Simulation summary

crystal  symmetry  method  N(E) within ~0.2 eV of EF [states/eV per atom]
Mo₂PtB₂  Immm  optPBE-vdW  0.437
Nb₂CuCS₂  P3m1  DFT (r2SCAN)  0.247